Calculated properties

DFT (r2SCAN) gives Ta8Hg [I4/mmm, No. 139] (+1.6% uniaxial strain along [110]) a cell volume per atom of 18 Å^3/atom.
hybrid DFT (HSE06) predicts that Mn2IrRh2PtAl2 [P-4m2, No. 115] has a cell volume per atom of 14 Å^3/atom.
r²SCAN+rVV10 gives VMoB2 [Pm] a DOS near EF (about ±0.4 eV) of 0.431 states/eV per atom.
DFT (r2SCAN) predicts that LiScPb2O6 [R3] has a me* of 0.42 m₀.
vdW-DF-cx gives LaFeIrSn2 [I-4m2, No. 119] (remark: not the ground state) a DOS near EF (about ±0.2 eV) of 1.272 states/eV per atom, a spin polarization around the Fermi energy of -37.06 % and a maximum atom-resolved spin moment of 2.338 Bohr magnetons.
DFT-LDA gives K2CaPbI6 [Fm-3m] (on the lattice of K2CaPbBr6) a me* of 0.34 m₀.
DFT (r2SCAN) predicts that alpha-AgGaO2 [R-3m, No. 166] (+1.6% uniaxial strain along [0001]) has a me* of 0.33 m₀.
revTPSS gives Pb3HfTi2O9 [Pm, No. 6] (remark: doubtful) a hole effective mass mh* harmonically averaged over directions of 0.502 m₀.
DFT (r2SCAN) predicts that CaIn2Te4 [I422, No. 97] (-4.5% biaxial strain in the (001) plane) has a hole effective mass mh* harmonically averaged over directions of 0.423 m₀, a strain energy Es of 26.95 meV/atom and a half-trace of the in-plane stress tensor (compression negative) of -3.018 GPa.
SOGGA predicts that In4GaAsSb4 [Imm2, No. 44] (-1.6% biaxial strain in the (001) plane) has a cell volume per atom of 31 Å^3/atom.
DFT (r2SCAN) gives Ruddlesden–Popper Sr3V2O7 [I4/mmm, No. 139] (+2.4% uniaxial strain along [100]) a DOS near EF (about ±0.4 eV) of 0.306 states/eV per atom, a spin polarization around the Fermi energy of 94.96 %, a maximum atom-resolved spin moment of 1.014 Bohr magnetons, a strain energy Es of 4.459 meV/atom and a σ_uniaxial (tensile > 0) of 4.711 GPa.
r²SCAN+SOC gives TaPd6Zn [P4/mmm, No. 123] (at 12 GPa) (remark: doubtful) a DOS near EF (about ±0.2 eV) of 0.352 states/eV per atom.